BaSr₃Ga [C2/m, no. 12] by DFT-r2SCAN -> elastic modulus c11 21.4 GPa, elastic modulus c12 12.2 GPa, elastic modulus c13 10.7 GPa, elastic modulus c22 22.8 GPa, elastic modulus c23 15.7 GPa, elastic modulus c33 21.0 GPa
ScFeSi₂ [Pbam, no. 55] by DFT-r2SCAN -> elastic modulus c44 81.0 GPa, elastic modulus c55 113 GPa, elastic modulus c66 87.2 GPa